* α-cristobalite SiO2(101) with 4.9 single silanols per nm², band of the C-C stretch of CH bonded to two C and Mg (mixed with the bend of CH bonded to two C and Mg; the higher in wavenumber of 2 such; 2 modes per cell) at the reacting site after the step O-SiMe3* + MgCp2 → O-Mg(C5H5)* + Si(C5H5)Me3 (earlier: SiMe3(NMe2) binds at O-H and loses NMe2 as HNMe2), 1.6 nm² cell: r²SCAN+rVV10 (remark: the product may have lower forms) avg. bond length (stretching bonds) 1.418 Å, Cartesian force constant of the bonded pair projected onto the bond axis 28.2 eV/Å², assigned motion's contribution to the vibrational band 77 %